| Formula | Space group | System | Functional | Remark | Result |
|---|---|---|---|---|---|
| CaTe3 | Im-3m | - | r2SCAN+rVV10, for the best-conducting or the mean polarisation | - | lowest plasmon energy ħω_p (highest-conductivity or averaged polarization) 3.14 eV |
| Hf2Sb3Te | Cm, monoclinic | - | r2SCAN+rVV10, for the best-conducting or the mean polarisation | - | lowest plasmon energy ħω_p (highest-conductivity or averaged polarization) 17.64 eV |
| BaNi2P2 | I4/mmm, tetragonal | wavelength: 633, thickness: 10 | PBEsol, for the best-conducting or the mean polarisation | above a zero of ε1 at 1.86 eV that is too damped to count | lowest plasmon energy ħω_p (highest-conductivity or averaged polarization) 12.33 eV |
| ZrNbI4 | Cm, monoclinic | wavelength: 633, thickness: 10 | PBE+D3, for the best-conducting or the mean polarisation | - | lowest plasmon energy ħω_p (highest-conductivity or averaged polarization) 0.69 eV; photon energy for an interband contribution of 1 to the imaginary permittivity (light polarized along the best-conducting direction or polarization-averaged) 0.84 eV |
| AgBrF | P4/mmm, tetragonal | - | r2SCAN, for the best-conducting or the mean polarisation | - | lowest plasmon energy ħω_p (highest-conductivity or averaged polarization) 3.00 eV |
| SrSn3 | Pm-3m, cubic | - | r2SCAN, for the best-conducting or the mean polarisation | - | lowest plasmon energy ħω_p (highest-conductivity or averaged polarization) 13.38 eV |
| L21 Ni2ZnGe | - | - | r2SCAN, for the best-conducting or the mean polarisation | above a zero of ε1 at 1.81 eV that is too damped to count | lowest plasmon energy ħω_p (highest-conductivity or averaged polarization) 19.20 eV |
| Ti2Ga6SiC | R-3m, rhombohedral | wavelength: 532, thickness: 10 | PBEsol, for the best-conducting or the mean polarisation | - | lowest plasmon energy ħω_p (highest-conductivity or averaged polarization) 14.45 eV |
| Ba2SrO2 | P-3m1 | - | r2SCAN, for the best-conducting or the mean polarisation | - | lowest plasmon energy ħω_p (highest-conductivity or averaged polarization) 2.28 eV |
| LiBiSb2 | P4/mmm | wavelength: 300, thickness: 10 | PBEsol, for the best-conducting or the mean polarisation | - | lowest plasmon energy ħω_p (highest-conductivity or averaged polarization) 4.29 eV |
| LiZr3C2O2 | R-3m | wavelength: 633, thickness: 10 | r2SCAN, for the best-conducting or the mean polarisation | - | lowest plasmon energy ħω_p (highest-conductivity or averaged polarization) 1.42 eV; photon energy for an interband contribution of 1 to the imaginary permittivity (light polarized along the best-conducting direction or polarization-averaged) 1.49 eV |
| NbMo2Ga | P42/mmc, tetragonal | - | r2SCAN, for the best-conducting or the mean polarisation | - | lowest plasmon energy ħω_p (highest-conductivity or averaged polarization) 21.41 eV |